Calculated properties

suolunite (Ca2Si2O5(OH)2·H2O) (Fdd2) by DFT (r2SCAN) -> elastic constant (C11) 107 GPa, elastic constant (C12) 22.1 GPa, elastic constant (C13) 36.2 GPa, elastic constant (C22) 126 GPa, elastic constant (C23) 59.3 GPa, elastic constant (C33) 130 GPa
Cd2ZnTe3 (Cc, No. 9) by r²SCAN+rVV10 and r²SCAN -> elastic constant (C44) 14.7 GPa, elastic constant (C55) 14.3 GPa, elastic constant (C66) 18.8 GPa, elastic constant (C15) 6.5 GPa, elastic constant (C25) -6.0 GPa, elastic constant (C35) 0.2 GPa